Simulation summary

We ran HSE06 on r2SCAN+rVV10 geometries on a vacancy of O at the head-to-tail 90° domain wall on (011) in polar orthorhombic (Pca21) Hf0.5Zr0.5O2 (a twin that exchanges b and c, by the operation (a,c,b), cations ordered in planes that alternate along a, charge 0, defect at (0.25, 0.75, 0.75) of the non-polar parent's cell, 3-fold O site, one defect per 75 Å² of wall) (remark: not checked against measurements) and found that its absolute value of the defect energy difference between the two domains is 0.002 eV.